Computed values

[r²SCAN] α-GeTe (R3m), +2% biaxial strain in the (0001) plane, other dimensions held: mean electron effective mass = 0.24 electron masses